Simulation summary

r2SCAN+rVV10 predicts that a single Cs adatom on freestanding monolayer graphene with a divacancy edged by 4 alternating N and O dopants (at the energy maximum along the penetration reaction coordinate) has a d_⊥ from the sheet mid-plane of 0.20 Å, a net Bader charge of Cs of 0.88 e, a Hirshfeld spin moment of Cs of 0.13 μ_B, a spin moment of the whole cell (N↑ − N↓) of 1 μ_B, a d_min(Cs–N) of 2.50 Å and a d_min(Cs–C) of 2.62 Å.
HSE06 on r2SCAN geometries gives interstitial Mn in a-SiCN:H with 39 at.% H (cell average, taking the minimum-energy configuration from each cell) (remark: not checked against measurements; the glass is a bond-switching model; charge or spin leaves the guest in some cells; an electronic state is unsure; inside a band) an E(2+/3+) - E_VBM of -0.83 eV.